First-principles data

1. RbLiWO₄ (I4̄), (100) slab, film thickness 11.5 Å: PBEsol surface energy 0.26 J/m2
2. ordered Hg₀.₁₂₅Zn₀.₈₇₅S (Cm): r2SCAN a 26.21 Å, lattice parameter b 3.841 Å, unit cell dimension c 6.678 Å
3. RbSnCl2I (P21/m), (001) surface, 8.2 Å film: PBEsol+D3(BJ) (remark: doubtful: it includes the strain energy of another functional's geometry) surface energy 0.19 J/m2
4. ordered W₀.₂₅Mo₀.₇₅P₁.₅As₀.₅ (Cm), phosphorus-site selenium (site 2 of 6), 1 out of 18: HSE06 energy of substitution 1.24 eV
5. Hf₅AlPb₂ (I4/mcm), (101) slab, film thickness 7.4 Å: r2SCAN work function 3.67 eV
6. PtPd3Cu3 (R-3), (10-11) surface, 11.0 Å film: EAM (force field) surface energy 2.06 J/m2
7. TiAuCuIn (F4̄3m), (110) slab, film thickness 6.8 Å: PBEsol work function 4.65 eV
8. Au₃Mg₂Cu₂ (I4mm): optB88-vdW computed E_gap 0.00 eV
9. Zr2Co3Al (P63/mmc): LDA (remark: doubtful: it includes the strain energy of another functional's geometry) formation enthalpy -0.47 eV per atom
10. Ag₄Cu₅ (P3m1): mBEEF (remark: doubtful: it includes the strain energy of another functional's geometry) formation enthalpy 0.11 eV per atom
11. Sr₃BSbO₃ (P6₃/mmc), antimony-site tin, 1 out of 6: r2SCAN energy of substitution 2.31 eV
12. TaCoCuAl (P4mm), cobalt-site iridium, 1 out of 8: PBEsol energy of substitution -0.60 eV